First-principles data

HSE06 hybrid DFT run on tetragonal LaFeCN(100) surface (space group P4/nmm), 5.4 Å slab finished: E_vac − EF = 2.8 eV